Formula  Theory  Remark  Result
MgO(100) covered by CoB(110)  r2SCAN+rVV10  this method failed a lab check: work of separation  work of separation 1.16 J/m²
Ca₂SiO₄(100) covered by MnF₂(100)  r2SCAN+rVV10  -  work of separation 1.56 J/m²; shortest distance across 2.08 Å; interface dipole 2.72 eV
monoclinic BiVO₄(11-1) covered by Ag₂ZnSiS₄(010)  r2SCAN+rVV10  -  work of separation 0.504 J/m²; shortest distance across 1.97 Å; interface dipole 1.12 eV
Pn-3m Cu2O(110) on Pm-3m K3AuO(110)  r2SCAN+rVV10  -  work of separation 1.47 J/m²; shortest distance across 1.79 Å; interface dipole 3.24 eV